Calculated properties

Formula, Space group, Case, Method, Remark, Electron effective mass [m_e]
Pb3SSeTe, P3m1, -, LDA, doubtful: the gap is so narrow that the bands may be inverted, 0.11
C4H12Cl2CoN20, P4nc, external pressure of 16 GPa, r2SCAN, doubtful, 2.56
Li2BeSiTe4, P1, under biaxial strain of +4.5% in the (001) plane, r2SCAN, doubtful, 0.53
Pb2Ag2Bi2Se3S3, Pm, -, r2SCAN, -, 0.32
YTaN2O, P4mm, external pressure of 2.5 GPa, r2SCAN, -, 0.25
Na4SeO5, I4, on the lattice of Na4TeO5, PBEsol, -, 0.51
C20H17ClN2O4, P1, external pressure of 2 GPa, HSE06+D3, doubtful, 4.67
C6H4BCl3N2Se, C2/m, external pressure of 4.5 GPa, r2SCAN+D3(BJ), -, 2.38
Cd6S5Se, P31m, -, PBEsol, -, 0.11
Hg3GeO4, P1, under biaxial strain of +0.75% in the (100) plane, r2SCAN+D3(BJ), -, 0.59
Al3InS4F4, P3m1, -, r2SCAN+rVV10, -, 0.36
LiTiRhSn, F-43m, in the LiZrRhSn lattice, MGGAC, doubtful, 1.81
CI2Se4, Pna2_1, external pressure of 6 GPa, HSE06+D3, -, 0.33
Ag3AsO3, R3c, -, r2SCAN, -, 1.01
Cs3MoO3H3, R3, -, PBEsol, -, 1.08
Li2MgGeTe4, I-4, -, HSE06, doubtful, 0.53